## LiSr2RuO6 (I4/m), (100) surface, 10.9 Å film
DFT-r2SCAN results
E_vac − EF: 5.90 eV

## TaW5Mo6 (Immm, orthorhombic)
DFT-PBEsol results
DOS near EF (about ±0.4 eV): 0.498 states/eV per atom
VRH shear modulus G: 138.3 GPa
E_VRH: 358.6 GPa
Voigt-Reuss-Hill Poisson ratio ν_VRH: 0.296
polycrystalline P-wave velocity: 5.676 km/s
S-wave velocity of the polycrystalline material: 3.054 km/s

## Mo3ReS5Se3 (Cm, monoclinic), neutral sulfur vacancy (site 1 of 5), 24 atoms/cell
rVV10 results
DOS near EF (about ±0.4 eV): 0.404 states/eV per atom

## NaBH3 (P-1, triclinic), substitutional lithium on the sodium site, 1 out of 12
DFT-PBEsol results
substitution energy: -0.02 eV

## Bi2STeI2 (Pm, monoclinic), two-dimensional crystal, 1L
rVV10 results
computed Eg (direct): 1.658 eV

## Cs2CaCd2Te4 (P-1), Sr substituting for Cs, 1 in 8
DFT-PBEsol results
remark: doubtful
substitution energy: 0.47 eV

## InAlSe2 (010) (C2/c, monoclinic), film thickness 12.1 Å
DFT (LDA) results
ionization potential: 5.79 eV

## CsTlTeSe2 (C2/m), (010) surface, 8.1 Å film
r2SCAN+rVV10 results
ionization potential: 4.11 eV

## CdZn3S3Te (P3m1, trigonal), substitutional copper on the cadmium site (next to 1 S and 3 Te), 1 out of 6
DFT-PBEsol results
substitution energy: -0.35 eV

## In3Se2 (R-3m, rhombohedral), neutral argon interstitial defect, 35 atoms/cell
DFT-r2SCAN results
DOS near EF (about ±0.4 eV): 0.225 states/eV per atom

## MgIn2CuAl3Ge2 (Amm2, orthorhombic)
DFT-r2SCAN results
formation energy: 0.01 eV/atom

## Nb4WMo5 (110) (P4/mmm, tetragonal), film thickness 6.8 Å
DFT (LDA) results
E_vac − EF: 4.52 eV

## La6Co2Pd (11-20) (P-31m, trigonal), film thickness 7.0 Å
DFT-r2SCAN results
surface formation energy: 0.80 J m-2

## HfZrTi6Mn4 (I4/mmm)
DFT-r2SCAN results
S-wave velocity of the polycrystalline material: 2.699 km/s
θD from elastic constants: 363.1 K

## TiMo3S6Se2 (Pmm2, orthorhombic), neutral molybdenum vacancy (next to 6 S), 24 atoms/cell
HSE06+D3(BJ) results
remark: doubtful: the cell, or its vacuum, may be too small for this result
DOS near EF (about ±0.4 eV): 0.124 states/eV per atom

## Pd9Cu2Bi (P4/mmm, tetragonal)
DFT-r2SCAN results
lattice parameter a: 3.995 angstrom
cell length c: 11.40 angstrom

## rhombohedral BiFeO3 (R3c), Cu substituting for Fe, 1 in 8
r2SCAN+rVV10 results
total magnetization of the cell: 3 μB
maximum local spin moment: 3.872 μB

## Sc5Co4Cu (110) (P4/mmm, tetragonal), film thickness 4.3 Å
r2SCAN+rVV10 results
E_vac − EF: 3.33 eV

## Mg2Pd4AuBi (R-3m, rhombohedral), neutral gold vacancy, 32-atom simulation cell, with respect to the elemental phases
DFT-r2SCAN results
formation enthalpy: 1.69 eV

## Fe2CoPdNi2 (C2/m), (100) surface, 7.5 Å film
DFT-r2SCAN results
net magnetic moment μ: 1.63 Bohr magnetons per atom

## Hf3Pt (Pm-3n, cubic)
BEEF-vdW results
cell volume per atom: 19.8 Å^3/atom

## Nb4Mo3Ru2 (0001) (P-3m1, trigonal), film thickness 8.2 Å
DFT-PBEsol results
DOS near EF (about ±0.2 eV): 1.048 states/eV per atom

## AgCu7 (I4/mmm, tetragonal)
MACE-MPA-0 (machine-learned potential) results
min. optical phonon freq. at Γ (imag. as negative): 99.25 cm⁻¹

## Ag6Au2Al (Immm, orthorhombic)
PET-OMAD-S (machine-learned potential) results
bulk elastic modulus: 122 GPa